Tetrakis(dimethylamido)hafnium adsorbed on a full inhibitor layer of butylphosphonic acid (bound by BuPO3H2 + H* → PC4H10O3* + H2; 5.1 per nm²) on Si(100)-(2×1) with two H per dimer, one on each dimer atom (in-plane cell area 1.18 nm²) was studied in transition-state theory on rev-vdW-DF2//r²SCAN+rVV10 (remark: not checked against measurements; with estimated vibrations), where its lg(k_des/s⁻¹), molecular desorption, T = 150 °C equals 11.8.